Q: What does HSE06 + spin-orbit coupling give for GaAs/In0.625Ga0.375As0.0625P0.9375 on GaAs(001)?
A: The electron barrier from the first layer into the second is 0.003 eV, the hole barrier from the first layer into the second is 0.363 eV, the calculated first layer's gap is 1.304 eV and the calculated second layer's gap is 1.670 eV.

Q: What does r2SCAN+rVV10 give for the Pnma IrGe(001)/Fm-3m Cu(100) interface?
A: The work of separation is 2.79 J/m², the shortest distance across is 2.25 Å and the contact potential is 0.06 eV.

Task: estimate the r2SCAN+rVV10 with HSE06 band edges result for Fm-3m ScS(100) on I4<sub>1</sub>/amd Mg<sub>2</sub>NF(001) (remark: this method failed a lab check: a barrier's change between two metals on one substrate).
Answer: electron barrier 0.96 eV and hole barrier 2.71 eV

Task: estimate the r2SCAN+rVV10 result for the P-3m1 SnS<sub>2</sub>(0001)/Fm-3m HfO<sub>2</sub>(111) interface.
Answer: work of separation 0.45 J/m², shortest distance across 3.23 Å and interface dipole -0.57 eV

Q: What does r2SCAN+rVV10 give for the Fd-3m HfMo<sub>2</sub>(110)/C2/c Cu<sub>6</sub>Sn<sub>5</sub>(001) interface?
A: The work of separation is 3.55 J/m², the shortest distance across is 2.58 Å and the contact potential is -0.34 eV.

Task: estimate the HSE06 + spin-orbit coupling result for the junction between Cd0.125Zn0.875S and Ga0.0625Al0.9375P, pseudomorphic on Cd0.125Zn0.875S(110) (remark: this method failed a lab check: barrier for electrons).
Answer: electron barrier from the first layer into the second -0.256 eV

Task: estimate the r2SCAN+rVV10 result for I-42d CuInTe2(001) on I-42d CdSnAs2(100), fit 2 (remark: not checked against measurements).
Answer: valence offset (film less substrate) 0.70 eV and conduction offset (film less substrate) 0.99 eV

Task: estimate the r2SCAN+rVV10 result for the I4<sub>1</sub>/amd YSi<sub>2</sub>(001)/P4<sub>2</sub>/mnm FeF<sub>2</sub>(001) interface.
Answer: shortest distance across 2.23 Å and interface dipole 0.88 eV